Simulation summary

AuAlAsBr (Cc, #9), (0 1 0) facet, 22.8 Å thick film by HSE06@PBE → E_vac − E_VBM 5.56 eV
corundum-type indium(III) oxide (R-3c, #167), (0001) facet, 12.3 Å thick film by HSE06@PBE → E_vac − E_VBM 7.35 eV [experiment: In2O3 (Ia-3): ionisation energy = 8.15 eV]
SnGeO4 (I4_1/a, #88), (0 0 1) facet, 10.7 Å thick film by DFT-PBEsol → E_vac − E_VBM 7.86 eV
GeSnPCl (R3m, #160), (11-20) facet, 5.9 Å thick film by DFT-PBEsol → E_vac − E_VBM 4.84 eV
SrCaSi (Pnma, #62), (1 0 0) facet, 8.1 Å thick film by DFT-PBE → E_vac − E_VBM 2.21 eV
titania, slab model of the (101) surface, slab thickness of about 10 Å by DFT (LDA) → E_vac − E_VBM 6.92 eV
SiO2, (110) film, about 12 Å thick by HSE06@PBE → E_vac − E_VBM 9.51 eV
scandia (R-3c, #167), (0001) facet, 7.2 Å thick film by DFT-PBEsol → E_vac − E_VBM 8.36 eV
wurtzite GaN (P63mc), (10-10) surface, 5.6 Å film by HSE06@PBE → E_vac − E_VBM 6.58 eV [experiment: GaN (P63mc): ionisation energy = 7.5 eV (p-type; sum of electron affinity and band gap)]
Pb4SnSeTe4 (R3m), (11-20) surface, 4.6 Å film by DFT-PBE → E_vac − E_VBM 4.76 eV
rhombohedral LaGaO3 (R-3c), (11-20) surface, 11.1 Å film by revPBE+D3(BJ) → E_vac − E_VBM 5.97 eV
t-hafnia, (1 0 0) facet, 8.9 Å thick film by rev-vdW-DF2 → E_vac − E_VBM 5.37 eV
Sn3GeO4 (I4mm, #107), freestanding sheet, 2-layer by DFT (LDA) → E_vac − E_VBM 4.91 eV
Ge2Si3 (C2/m, #12), (1 1 0) facet, slab thickness 7.7 Å, H-passivated by DFT-PBEsol → E_vac − E_VBM 4.79 eV
niobium(V) oxide (Pmmn, #59), (0 1 0) facet, 6.4 Å thick film by PW91 → E_vac − E_VBM 5.84 eV [experiment: Nb2O5 (phase not stated): ionisation energy = 7.79 eV]
monoclinic KO3Cl, (0 1 0) facet, 8.4 Å thick film by DFT-r2SCAN → E_vac − E_VBM 6.93 eV
In3GaAlP5 (Imm2, #44), (0 1 0) facet, 8.1 Å thick film by DFT-r2SCAN → E_vac − E_VBM 5.50 eV
calcium acetylide-II (C2/c, #15), (0 1 0) facet, 6.1 Å thick film by DFT-r2SCAN → E_vac − E_VBM 5.14 eV
Cd3STe2 (I-4m2, #119), (1 0 0) facet, 9.1 Å thick film by DFT (LDA) → E_vac − E_VBM 5.58 eV
W2Se3Te (Pmc2_1, #26), freestanding sheet, 1-layer-thick film by DFT-r2SCAN (remark: doubtful) → E_vac − E_VBM 5.35 eV
WMo2Re2S10 (Cm, #8), freestanding sheet, 2-layer by DFT-PBE (remark: doubtful) → E_vac − E_VBM 4.63 eV
GaAl2As3 (P3m1), (11-20) surface, 6.0 Å film by DFT-r2SCAN → E_vac − E_VBM 5.53 eV
beta-GaAlO3, (1 0 0) facet, 11.8 Å thick film by HSE06@PBE → E_vac − E_VBM 8.51 eV
InSc2N3 (P3m1, #156), (11-20) facet, 3.4 Å thick film by DFT-PBE → E_vac − E_VBM 3.66 eV